| crystal | symmetry | case | theory | remark | result | observed |
|---|---|---|---|---|---|---|
| (0001) manganese(II) nitride surface | R3̄c | slab thickness = 9.1 Å | r²SCAN | - | nearest-neighbor distance averaged over all atoms 1.901 Å; film thickness measured between the outermost atomic centers 8.604 Å; shortest interatomic distance d_min 1.819 Å | - |
| RbGeSbBr₆ | P312 | - | GGA-PBEsol | - | formation enthalpy -1.00 eV/atom | - |
| Sc6IrSb2 | P-62m | (10-10) surface, 6.6 Å film | r²SCAN+SOC | - | workfunction 3.26 eV | - |
| (110) NaCl-type indium arsenide surface | - | slab thickness = 8.0 Å | HSE | - | workfunction 4.87 eV | InAs (F-43m): work function 4.9 eV (single crystal, (110) face, cleaved facet) |
| (110) HgCaSrAs₂ surface | Cmc2₁ | slab thickness = 12.7 Å | WC | doubtful: it includes the strain energy of another functional's geometry | surface energy per unit area 0.88 J/m2 | - |
| AlSr₂BaO | P4/mmm | - | PBEsol+D3 | - | atomic volume 27.8 Å³/atom | - |
| Hg2Zn3S4Se | I-4m2 | - | vdW-DF3-opt1 | - | effective mass of electrons 0.06 m_0 | - |
| InCu₆Si | Pmm2 | neutral Cu-on-Si antisite defect (CuSi), 32-atom simulation cell | GGA-PBEsol | - | density of electronic states g(E) within roughly 0.4 eV on either side of the Fermi level 0.300 states/eV per atom | - |
| Al₃CuCoRhHf₃ | P6̄ | neutral Al-on-Hf antisite defect (AlHf), vs. pure elements, 27 atoms/cell | r²SCAN | - | formation energy E_f 1.05 eV | - |
| (101̄0) InAuYb surface | P6̄2m | slab thickness = 6.7 Å | GGA-PBEsol | - | calculated Eg 0.00 eV | - |
| VGaO2 | R-3m | (11-20) surface, 8.3 Å film | rMS-RPBEl | doubtful: it includes the strain energy of another functional's geometry | surface energy per unit area 0.67 J/m2 | - |
| (112̄0) CuScOS surface | R3̄m | slab thickness = 7.2 Å | r²SCAN | - | surface energy per unit area 0.81 J/m2 | - |
| Ta4Nb | I4/m | (001) surface, 9.8 Å film | HISS | - | calculated Eg 0.00 eV | - |
| (001) WK₃S₄ surface | I4̄3m | slab thickness = 7.6 Å | r²SCAN | - | nearest-neighbor distance averaged over all atoms 2.565 Å; film thickness measured between the outermost atomic centers 6.276 Å; shortest interatomic distance d_min 2.224 Å | - |
| (110) MoW₂Ge₂Si₄ surface | I4mm | slab thickness = 6.9 Å | r²SCAN | - | density of electronic states g(E) within roughly 0.2 eV on either side of the Fermi level 0.678 states/eV per atom | - |
| V₂FeAg₂RbO₈ | P3̄ | - | vdW-DF-C09 | not the ground state | calculated largest energy gap near the Fermi level 0.772 eV; calculated HOMO-LUMO energy gap ΔEHL 0.772 eV | - |
| ordered Ba₂CuO₂I₀.₅Cl₀.₅Br | Amm2 | - | r²SCAN | - | formation enthalpy -2.20 eV/atom | - |
| TiCuSb | I4/mmm | - | r²SCAN+SOC | - | density of electronic states g(E) within roughly 0.2 eV on either side of the Fermi level 0.538 states/eV per atom | - |
| SnZrS₂Se₂ | Cc | neutral S vacancy defect (VS) (3-fold site), vs. pure elements, 24 atoms/cell | PET-MAD-S 1.6 (machine-learned potential) | - | formation energy E_f 1.70 eV | - |
| SnIn₂CuAu₂ | P4̄m2 | substitutional Al impurity at the In site (AlIn) (4-fold site), 1 out of 8 | HSE | doubtful: it includes the strain energy of another functional's geometry | substitution energy E_sub -0.19 eV | - |
| ZrAg₂K₂S₄ | C2 | neutral Zr vacancy defect (VZr), 36-atom simulation cell | HSE | - | calculated largest energy gap near the Fermi level 1.734 eV; calculated HOMO-LUMO energy gap ΔEHL 0.169 eV; largest atomic spin magnetic moment 0.633 μB | - |
| ordered Mg₂PdGa₀.₅Al₀.₅ | P6̄m2 | substitutional Pt impurity at the Pd site (PtPd) (next to 3 Al and 8 Mg), 1 out of 8 | vdW-DF3-opt2 | doubtful: it includes the strain energy of another functional's geometry | substitution energy E_sub -0.79 eV | - |
| (010) ZrSb surface | Cmcm | slab thickness = 15.6 Å | GGA-PBEsol | - | density of electronic states g(E) within roughly 0.2 eV on either side of the Fermi level 0.726 states/eV per atom | - |
| Y₂LaMg₂ | Cmcm | - | HSE | - | density of electronic states g(E) within roughly 0.2 eV on either side of the Fermi level 1.015 states/eV per atom | - |